Simulation summary

At the PET-MAD-S 1.6 (machine-learned potential) level, the (11-20) surface of NbVN2 (P3m1) (7.8 Å film) shows a surface energy of 1.71 J/m².
At the MACE-MPA-0 (machine-learned potential) level, the (10-10) surface of PtNiTe2 (P-3m1) (7.2 Å film) shows a surface energy of 0.27 J/m².
According to DFT (r2SCAN), the Al4 Ni3 Pt1(100) surface (No. 65) (film thickness 5.8 Å) (remark: doubtful: it includes the strain energy of another functional's geometry) has a surface energy of 2.21 J/m².
At the PET-OMAD-S (machine-learned potential) level, the (0001) surface of hcp Mn (P63/mmc) (12.0 Å film) shows a surface energy of 3.11 J/m².
At the RPBE level, the (010) surface of VPtNi (Imm2) (5.5 Å film) (remark: doubtful: it includes the strain energy of another functional's geometry) shows a surface energy of 2.71 J/m².
At the PET-OMat-S (machine-learned potential) level, the Cu1 Sn4(110) surface (No. 68) (film thickness 11.1 Å) shows a surface energy of 0.41 J/m².
At the DFT-LDA level, the Ni3 Ru1(001) surface (No. 59) (film thickness 8.6 Å) (remark: doubtful: it includes the strain energy of another functional's geometry) shows a surface energy of 3.02 J/m².
At the SevenNet-l3i5 (machine-learned potential) level, the ordered Hf0.5Ti0.5O2(100) surface (No. 119) (film thickness 3.9 Å) shows a surface energy of 0.61 J/m².
At the DFT (PBE) level, the Mg1 O3 Zn2(010) surface (No. 44) (film thickness 19.6 Å) shows a surface energy of 0.92 J/m².
According to rev-vdW-DF2, the AlB2-type tantalum diboride(11-20) surface (film thickness 7.7 Å) (remark: doubtful: it includes the strain energy of another functional's geometry) has a surface energy of 2.67 J/m².
According to DFT (r2SCAN), the (100) surface of Ru2Ir (Immm) (6.8 Å film) has a surface energy of 3.14 J/m².
According to DFT-LDA, the (11-20) surface of Cu3Zn (R-3m) (5.1 Å film) has a surface energy of 1.80 J/m².
At the DFT (r2SCAN) level, the ordered Cd0.5Zn0.5O(010) surface (No. 31) (film thickness 6.1 Å) shows a surface energy of 2.29 J/m².
According to rVV10, the ordered YSc1.5Al0.5N3(010) surface (No. 12) (film thickness 9.7 Å) (remark: doubtful: it includes the strain energy of another functional's geometry) has a surface energy of 2.38 J/m².
At the SevenNet-0 (machine-learned potential) level, the Re1 S1 Te1(001) surface (No. 216) (film thickness 10.2 Å) shows a surface energy of 0.25 J/m².
According to PET-OMat-S (machine-learned potential), the Mo1 Nb1(110) surface (No. 221) (film thickness 13.7 Å) has a surface energy of 2.53 J/m².